DFT results

With HSE06, we obtain for CuAg$_3$Zn$_2$Sn$_2$S$_8$ in P1 (remark: doubtful: it includes the strain energy of another functional's geometry) a ΔH$_{mix}$ relative to Cu$_2$ZnSnS$_4$ (Pmc21) and Ag$_2$ZnSnS$_4$ (Pmc21) of 5.862 meV atom⁻¹.
With LDA, we obtain for Cu$_3$AgZn$_2$Sn$_2$S$_8$ in P1 (remark: doubtful: it includes the strain energy of another functional's geometry) a ΔH$_{mix}$ relative to Cu$_2$ZnSnS$_4$ (Pmc21) and Ag$_2$ZnSnS$_4$ (Pmc21) of 3.151 meV atom⁻¹.